First-principles data

the reaction AlH3Cl* + Rh(CO)2* → RhH(CO)2* + AlH2Cl* on Al/Rh-terminated RhAl(110) by harmonic transition-state theory on r2SCAN+rVV10//rev-vdW-DF2 (remark: the same calculation in rev-vdW-DF2 missed its lab check on barriers; the saddle has no imaginary mode on a rigid slab) → log10 of the forward rate constant in s⁻¹ (200 °C, per site at unit coverages) 0.7, log10 of the forward rate constant in s⁻¹ (300 °C, per site at unit coverages) 2.9, log10 of the forward rate constant in s⁻¹ (400 °C, per site at unit coverages) 4.4, log10 of the backward rate constant in s⁻¹ (300 °C, per site at unit coverages) 0.8
formation of TiN* and Br* from adsorbed TiNBr on (100)-oriented TiN with N/Ti surface termination by harmonic transition-state theory on RPBE//rev-vdW-DF2 → log10 of the forward rate constant in s⁻¹ (200 °C) 0.5, log10 of the forward rate constant in s⁻¹ (300 °C) 2.5, log10 of the forward rate constant in s⁻¹ (400 °C) 4.0, log10 of the backward rate constant in s⁻¹ (300 °C, per site at unit coverages) 11.6
reaction W((CH3)3CN)2(N(CH3)2)* → W((CH3)3CN)(N(CH3)2)* + (CH3)3CN* on W(110) by harmonic transition-state theory on r2SCAN+rVV10//rev-vdW-DF2 (remark: the same calculation in rev-vdW-DF2 missed its lab check on barriers) → log10 of the forward rate constant in s⁻¹ (200 °C) 2.3, log10 of the forward rate constant in s⁻¹ (300 °C) 4.1, log10 of the forward rate constant in s⁻¹ (400 °C) 5.4, log10 of the backward rate constant in s⁻¹ (300 °C, per site at unit coverages) -8.3
*CH2CHCHCH2 → *CH2CHCCH2 + *H over Ru(10-15) by harmonic transition-state theory on r2SCAN+rVV10//rev-vdW-DF2 (remark: the same calculation in rev-vdW-DF2 missed its lab check on barriers) → log10 of the forward rate constant in s⁻¹ (200 °C) 4.9, log10 of the forward rate constant in s⁻¹ (300 °C) 6.3, log10 of the forward rate constant in s⁻¹ (400 °C) 7.2, log10 of the backward rate constant in s⁻¹ (300 °C, per site at unit coverages) 7.0, log10 of the reaction probability per collision from the gas (300 °C) 0.0
reaction Ti(CH3CH(CH2)CH3)(N(CH3)2)2Cl* → Ti(N(CH3)2)2Cl* + CH3CH(CH2)CH3* on Al-terminated γ-TiAl(110) by harmonic transition-state theory on RPBE//rev-vdW-DF2 (remark: may include the slab's own magnetism; the program warned about an electronic state) → log10 of the forward rate constant in s⁻¹ (200 °C) 10.5, log10 of the forward rate constant in s⁻¹ (300 °C) 11.1, log10 of the forward rate constant in s⁻¹ (400 °C) 11.4, log10 of the backward rate constant in s⁻¹ (300 °C, per site at unit coverages) 1.3
*C2H5 → *CH3CH + *H over Mo(321) by harmonic transition-state theory on optB88-vdW//rev-vdW-DF2 (remark: the same calculation in rev-vdW-DF2 missed its lab check on barriers) → log10 of the forward rate constant in s⁻¹ (200 °C) 4.4, log10 of the forward rate constant in s⁻¹ (300 °C) 5.9, log10 of the forward rate constant in s⁻¹ (400 °C) 6.9, log10 of the backward rate constant in s⁻¹ (300 °C, per site at unit coverages) 4.9
decomposition of CH4* into CH3* and H* over Si/Ti-terminated TiSi2(131) in the C54 phase (lattice constants ordered a < b < c) by harmonic transition-state theory on optB88-vdW//rev-vdW-DF2 (remark: the same calculation in rev-vdW-DF2 missed its lab check on barriers) → log10 of the forward rate constant in s⁻¹ (200 °C) 3.5, log10 of the forward rate constant in s⁻¹ (300 °C) 5.0, log10 of the forward rate constant in s⁻¹ (400 °C) 6.1, log10 of the backward rate constant in s⁻¹ (300 °C, per site at unit coverages) 8.6, log10 of the reaction probability per collision from the gas (300 °C) -5.4
dissociation of adsorbed AlCl into adsorbed Al and Cl on the Al-terminated Al3Ta(110) surface by harmonic transition-state theory on optB88-vdW//rev-vdW-DF2 (remark: the same calculation in rev-vdW-DF2 missed its lab check on barriers; the saddle is mainly another motion than the bond's breaking) → log10 of the forward rate constant in s⁻¹ (200 °C) 11.0, log10 of the forward rate constant in s⁻¹ (300 °C) 11.3, log10 of the forward rate constant in s⁻¹ (400 °C) 11.5, log10 of the backward rate constant in s⁻¹ (300 °C, per site at unit coverages) 8.9, log10 of the reaction probability per collision from the gas (300 °C) 0.0